At the harmonic transition-state theory on rev-vdW-DF2 level, the reaction Ni(CH2CHCH2)2* → Ni(CH2CHCH2)(CH2CHCH)* + H* on Al/Ni-terminated NiAl(110) precovered with 2.1 CH2CHCH2 per nm² (0.94 nm² cell) (remark: this method missed its lab check on clean surfaces' barriers; may be too fast, as any rise to the separated fragments isn't counted) shows a log10(kf/s⁻¹) at 200 °C of 7.5, a log10(kf/s⁻¹) at 300 °C of 8.7 and a log10(kf/s⁻¹) at 400 °C of 9.6.
At the harmonic transition-state theory on r2SCAN+rVV10//rev-vdW-DF2 level, the reaction Ru(EtCp)* → Ru* + (EtCp)* on Ru(10-15) (remark: the same calculation in rev-vdW-DF2 missed its lab check on barriers; an adsorbate's ring lies on the surface, and has nearly left its metal) shows a log10(kf/s⁻¹) at 200 °C of 1.5, a log10(kf/s⁻¹) at 300 °C of 3.5 and a log10(kf/s⁻¹) at 400 °C of 4.9.
At the harmonic transition-state theory on RPBE//rev-vdW-DF2 level, Si₂Cl₆(ads) → SiCl₂SiCl₃(ads) + Cl(ads) on acac-precovered (1.9 nm⁻²) Ni/Si-terminated NiSi(111) (1.54 nm² cell, acac: acetylacetonate) (remark: may be too fast, as any rise to the separated fragments isn't counted; the reactant is unbound in this method, so this means little) shows a log10(kf/s⁻¹) at 200 °C of -2.8, a log10(kf/s⁻¹) at 300 °C of -0.3 and a log10(kf/s⁻¹) at 400 °C of 1.5.
At the harmonic transition-state theory on RPBE//rev-vdW-DF2 level, the reaction H2O2* → 2 OH* on Ir(111) precovered with 2.5 Me-amd per nm² (1.61 nm² cell, Me-amd: N,N'-dimethylacetamidinate) shows a log10(kf/s⁻¹) at 200 °C of 8.4, a log10(kf/s⁻¹) at 300 °C of 9.0, a log10(kf/s⁻¹) at 400 °C of 9.5 and a log10 of the reverse rate constant in s⁻¹ at 300 °C, per site at unit coverages of -8.1.